DFT results

Crystal	Space group	Theory	Remark	Formation energy [eV/atom]
Ga₄InPAs₄	Cm	optPBE-vdW	doubtful: it includes the strain energy of another functional's geometry	-0.3